DFT results

[r2SCAN ΔSCF on r2SCAN+rVV10 geometries] distorted cubic TaN(100) without adsorbates, surface Ta atom (bonded to 5 N, and to Pt of the adsorbate; 0.5 Å below the adsorbate-free surface's top heavy atom) beside intact adsorbed Pt(MeCp)Me3, surface concentration Γ = 0.65 nm⁻² (remark: its lab check passed, but had no case like this; the thin slab distorts; the surface is metastable, as it has a lower form; partly dissociated, with a bond stretched by over 18%; the slab is probably too thin, so it may be 0.4 eV off): Ta 4f7/2 CLS relative to the substrate component = 0.08 eV, Ta 4f7/2 initial-state shift vs. the substrate line = 0.05 eV, relaxation contribution to the Ta 4f7/2 chemical shift with respect to the substrate peak = 0.03 eV